Computed values

We ran PBEsol on LiSb2Te4 (R-3m) and found that its ω_log (with SOC) is 7.6 meV, its defect-free London length λ_L with spin-orbit effects included is 75 nm, its superconducting coherence length in the clean limit, including spin-orbit coupling is 1267 nm and its λ⟨ω²⟩ with SOC is 59 meV².
When In5Pd6Ba3 (#71) is calculated with PBEsol, the ω_log (with SOC) is 7.9 meV, the defect-free London length λ_L with spin-orbit effects included is 68 nm, the superconducting coherence length in the clean limit, including spin-orbit coupling is 961 nm and the λ⟨ω²⟩ with SOC is 49 meV².
When Sc2BiO2 (#139) is calculated with PBEsol, the ω_log (with SOC) is 6.0 meV, the defect-free London length λ_L with spin-orbit effects included is 54 nm, the superconducting coherence length in the clean limit, including spin-orbit coupling is 2766 nm and the λ⟨ω²⟩ with SOC is 83 meV².